Calculated properties

Within scalar-relativistic r2SCAN, a pair of neutral O and I atoms in vacuum (lowest state found, impact parameter b = 0, vs. Ecm) (remark: not checked against measurements) is found to have a distance of closest approach (at 1000 eV) of 0.4742 Å and a distance of closest approach (at 3000 eV) of 0.3072 Å.